{"formula": "LiGaH", "sg": "R-3m", "xc": "HSE06 hybrid DFT", "calculated minimum direct band gap [eV]": 1.084}
{"formula": "orthorhombic zinc silicon nitride", "case": "+1.8% [001]/[100] shear strain", "xc": "r2SCAN meta-GGA", "ΔE vs. the undeformed cell [meV per atom]": 1.056, "shearing stress (τ) [GPa]": 1.830}
{"formula": "Mg2Si2P3Sb", "sg": "C2", "case": "on the lattice of Mg2Si2P3As", "xc": "HSE06 hybrid DFT", "calculated band-gap energy [eV]": 1.44}
{"formula": "magnesium germanium nitride", "sg": "R3m", "case": "+1% [0001] uniaxial strain", "xc": "TPSS", "ΔE vs. the undeformed cell [meV per atom]": 0.243, "stress along the uniaxial loading direction (positive for tension) [GPa]": 2.823}
{"formula": "PbInFeF6", "sg": "P3m1", "xc": "SevenNet-0 (machine-learned potential)", "remark": "without LO-TO splitting", "highest optical phonon frequency at Γ [1/cm]": 418}
{"formula": "MgSnF6", "sg": "Fm-3m", "xc": "optB88-vdW", "calculated minimum direct band gap [eV]": 4.654}
{"formula": "La6Al2CO", "sg": "Fm-3m", "xc": "HSE06 hybrid DFT", "density of states within about 0.4 eV of the Fermi energy [states/eV per atom]": 0.390}
{"formula": "TiTa2W3", "sg": "P4/mmm", "xc": "r2SCAN meta-GGA", "formation energy from the elements [eV per atom]": -0.01}
{"formula": "indium monoxide", "sg": "I4/mmm", "xc": "evGW0@r²SCAN", "calculated band-gap energy [eV]": 1.58}
{"formula": "FrOsF6", "sg": "R-3m", "case": "biaxially strained by +1% in the (10-10) plane", "xc": "r²SCANh", "calculated band-gap energy [eV]": 3.33}
{"formula": "PbCdSn2Se4", "sg": "P2/m", "case": "uniaxially strained by +1.5% along [100], zero transverse strain", "xc": "HSE06 hybrid DFT", "calculated band-gap energy [eV]": 0.00}
{"formula": "KNa2P", "sg": "Pmmn", "xc": "r2SCAN meta-GGA", "volume [Å³/atom]": 28.0}
{"formula": "WMoRh2", "sg": "P4/mmm", "xc": "SOGGA", "remark": "without LO-TO splitting", "highest optical phonon frequency at Γ [1/cm]": 227}
{"formula": "BeLiAgGeS4", "sg": "I-4", "xc": "HSE06 hybrid DFT", "mass density [g/cc]": 3.547, "mean distance to the closest neighbouring atom [Å]": 2.237, "unit-cell edge length a [Å]": 5.060, "c [Å]": 11.87, "mean distance between the lithium site and the 4 closest atoms [Å]": 2.423}
{"formula": "WPtCu", "sg": "P-6m2", "xc": "r2SCAN meta-GGA", "density of states within about 0.2 eV of the Fermi energy [states/eV per atom]": 0.372, "average band velocity magnitude at EF [10⁵ m/s]": 5.975, "isotropically averaged Drude plasma energy [eV]": 5.530, "intraband plasma frequency ωp (E ∥ ab) [eV]": 4.241, "intraband plasma energy for polarisation parallel to the c axis [eV]": 7.468, "directionally averaged resistivity–mean free path product [10⁻¹⁶ Ω m²]": 11.31}
{"formula": "In2Ga2AlAs5", "sg": "Imm2", "xc": "PET-OMAD-S+D3(BJ) (machine-learned potential)", "Voigt–Reuss–Hill shear modulus [GPa]": 30.61, "aggregate Young's modulus Y (VRH) [GPa]": 79.32, "ν_VRH": 0.295, "theoretical Vickers hardness (Hv, empirical model) [GPa]": 4.623, "isotropic aggregate VP [km s⁻¹]": 4.455, "S-wave velocity of the polycrystalline material [km s⁻¹]": 2.400}
{"formula": "Ca2Hf3O8", "sg": "C2/m", "case": "+0.75% [100]/[010] shear strain", "xc": "r2SCAN meta-GGA", "mean distance to the closest neighbouring atom [Å]": 2.104, "smallest first-neighbour distance of hafnium [Å]": 2.029, "first-shell Hf bond distance (max.) [Å]": 2.194}
{"formula": "Ti5VAl2C4", "sg": "P3m1", "xc": "GGA-PBEsol", "calculated band-gap energy [eV]": 0.00}
{"formula": "AlInSbBi", "sg": "Pmm2", "xc": "PET-OMAD-S+D3(BJ) (machine-learned potential)", "volume [Å³/atom]": 32.0}
{"formula": "calcium hexafluorozirconate", "sg": "R-3", "case": "using the CaTiF6 cell parameters", "xc": "DFT-LDA", "remark": "doubtful: a control may not isolate what it is meant to, or may not be quite as described", "calculated band-gap energy [eV]": 7.23}
{"formula": "chalcopyrite copper gallium telluride", "sg": "I-42d", "case": "+2% [100] uniaxial strain", "xc": "HISS+SOC", "remark": "without LO-TO splitting", "highest optical phonon frequency at Γ [1/cm]": 214}
{"formula": "Ba3La4Se9", "sg": "R3", "xc": "GGA-PBEsol", "elastic constant C33 [GPa]": 74.60, "elastic constant C44 [GPa]": 16.77, "ν_VRH": 0.346, "isotropic aggregate VP [km s⁻¹]": 3.560, "S-wave velocity of the polycrystalline material [km s⁻¹]": 1.729, "θD from elastic constants [K]": 177.2}
{"formula": "ZrFe4Co", "sg": "R3m", "xc": "MACE-MPA-0 (machine-learned potential)", "volume [Å³/atom]": 13.4}
{"formula": "Mg2Sc2Ni", "sg": "I4/mmm", "case": "-2% biaxial strain in the (001) plane", "xc": "r2SCAN meta-GGA", "remark": "doubtful", "ΔE vs. the undeformed cell [meV per atom]": 2.729}
{"formula": "rhombohedral perovskite lanthanum gallate", "case": "under 10 GPa pressure", "xc": "GGA-PBEsol", "calculated minimum direct band gap [eV]": 4.402, "lab value": "LaGaO3 (orthorhombic perovskite, Pnma) at ambient pressure: band gap 4.4 eV"}
{"formula": "Li2Ga2S3Se", "sg": "C2", "case": "+2.25% [001]/[010] shear strain", "xc": "r2SCAN meta-GGA", "minimum optical phonon frequency ω_min at the Γ point (imaginary modes negative) [1/cm]": 99.22, "mean high-frequency relative permittivity": 4.771, "n_avg (long-wavelength limit, mean over directions)": 2.184}
{"formula": "Zr3Se2S", "sg": "R32", "xc": "GGA-PBEsol", "S-wave velocity of the polycrystalline material [km s⁻¹]": 3.505, "θD from elastic constants [K]": 436.2}
{"formula": "InGa2P3", "sg": "C222", "xc": "MN12-SX", "calculated minimum direct band gap [eV]": 1.776}
{"formula": "Ag10InSn", "sg": "C2/m", "case": "biaxially strained by -3% in the (001) plane", "xc": "GGA-PBEsol", "minimum optical phonon frequency ω_min at the Γ point (imaginary modes negative) [1/cm]": 60.07}
{"formula": "dimanganese nitride", "sg": "P63/mmc", "case": "under 2 GPa pressure", "xc": "LAK", "volume [Å³/atom]": 8.9}
{"formula": "Cs2Mg2PAs", "sg": "P4mm", "xc": "r2SCAN meta-GGA", "mass density [g/cc]": 3.858, "mean distance to the closest neighbouring atom [Å]": 2.991, "unit-cell edge length a [Å]": 4.573, "c [Å]": 8.652, "mean distance between the cesium site and the 13 closest atoms [Å]": 3.879}
{"formula": "RbAu2PS4", "sg": "I222", "xc": "HSE06 hybrid DFT", "calculated band-gap energy [eV]": 2.77}